DFT results

With r2SCAN, we obtain for an In dopant on a Si site (InSi) in Cu2HgS2Se2Si [Fmm2, #42] (1 in every 4 substituted) a substitution energy of 0.3 eV.

Calculations on a Ga dopant on a Sn site (GaSn) (site 3 of 3) in Ge2Si7Sn3 [P3m1, #156] (1 in every 9 substituted) with SCAN+rVV10 (remark: doubtful: it includes the strain energy of another functional's geometry) yield a substitution energy of -0.2 eV.

With PBEsol, we obtain for a Ge dopant on an In site (GeIn) in InLaMgZn2 [I-4m2, #119] (1 in every 5 substituted) a substitution energy of -0.2 eV.

With r2SCAN, we obtain for substitutional Zr (ZrRh) in rhodium metal (Rh) (1 in every 27 substituted) a substitution energy of -2.4 eV.

Calculations on a Ru dopant on a W site (RuW) (4-fold site) in lanthanum(III) tungstate (La2W3O12) [C2/c, #15] (1 in every 6 substituted) with PBEsol yield a substitution energy of 6.3 eV.

With rev-vdW-DF2, we obtain for a Tl dopant on an In site (TlIn) (site 2 of 2) in Br3InK [P-3, #147] (1 in every 8 substituted) (remark: doubtful: it includes the strain energy of another functional's geometry) a substitution energy of 0.8 eV.

Calculations on an Al dopant on a Cd site (AlCd) in ilmenite-type cadmium metastannate (1 in every 8 substituted) with r2SCAN yield a substitution energy of -2.2 eV.

Calculations on a Pt dopant on a Rh site (PtRh) (11-fold site) in AsRh6Sb3Sr [P-6m2, #187] (1 in every 18 substituted) with WC (remark: doubtful: it includes the strain energy of another functional's geometry) yield a substitution energy of 0.4 eV.

Calculations on a Sn dopant on an Al site (SnAl) in a sheet of aluminium chloride (AlCl3) (1 in every 8 substituted) with r2SCAN+rVV10 yield a substitution energy of 3.5 eV.

Calculations on a Sc dopant on an Al site (ScAl) in tau-manganese aluminum [P4/mmm, #123] (1 in every 16 substituted) with PBEsol yield a substitution energy of 0.8 eV.

With r2SCAN+D3(BJ)-ATM, we obtain for C substituting for N in Al2NP [Pmc21] (1 in 16) a substitution energy of 3.0 eV.

Calculations on a P dopant on a Te site (PTe) in silver indium telluride (AgInTe2) [I-42d, #122] (1 in every 16 substituted) with r2SCAN+SOC (remark: doubtful: it includes the strain energy of another functional's geometry) yield a substitution energy of 1.1 eV.

Calculations on As substituting for N in Y2NO [R-3m] (1 in 7) with LDA (remark: doubtful: it includes the strain energy of another functional's geometry) yield a substitution energy of 3.9 eV.

Calculations on Ag substituting for Au in ScAuSnS2Se [Cmcm] (1 in 6) with PET-MAD-S 1.6 (machine-learned potential) yield a substitution energy of 0.0 eV.

With r2SCAN+D3(BJ)-ATM+SOC, we obtain for Y substituting for Pt in WPt2 [Immm] (1 in 18) (remark: doubtful: it includes the strain energy of another functional's geometry) a substitution energy of 1.7 eV.

With r2SCAN+SOC, we obtain for Mo substituting for Ta in Ti3Ta2C4 [C2/m] (1 in 6) a substitution energy of 0.9 eV.

Calculations on an Al dopant on a Zn site (AlZn) in Mg2ScZn [P4mm, #99] (1 in every 8 substituted) with r2SCAN yield a substitution energy of 0.1 eV.

With MACE-MPA-0 (machine-learned potential), we obtain for a Bi dopant on a Fe site (BiFe) in iron indium selenide (FeIn2Se4) [I-4, #82] (1 in every 5 substituted) a substitution energy of 0.3 eV.

With optB86b-vdW, we obtain for Te substituting for S (site 3 of 5) in ZrSn3S5Se3 [P3m1] (1 in 15) (remark: doubtful: it includes the strain energy of another functional's geometry) a substitution energy of 1.3 eV.

With AM05, we obtain for a Cd dopant on a Sc site (CdSc) (14-fold site) in AgMg4Sc3 [P4/mmm, #123] (1 in every 12 substituted) (remark: doubtful: it includes the strain energy of another functional's geometry) a substitution energy of -0.2 eV.

With HSE06, we obtain for a Hf dopant on a vanadium site (Hf_V) in MoSiV2 [P4_2/mmc, #131] (1 in every 16 substituted) (remark: doubtful: it includes the strain energy of another functional's geometry) a substitution energy of 1.4 eV.

Calculations on a vanadium dopant on a Cd site (site 1 of 3) in Cd3Mg3Se2Te4 [P3m1, #156] (1 in every 9 substituted) with PET-OMat-S (machine-learned potential) yield a substitution energy of 1.2 eV.

With r2SCAN, we obtain for a Fe dopant on a W site (FeW) in tetragonal barium tungstate (1 in every 4 substituted) a substitution energy of 6.3 eV.

Calculations on Ag substituting for Pd (site 2 of 4) in Pd9Au2Zn [P4/mmm] (1 in 36) with HSE06 (remark: doubtful: it includes the strain energy of another functional's geometry) yield a substitution energy of -0.2 eV.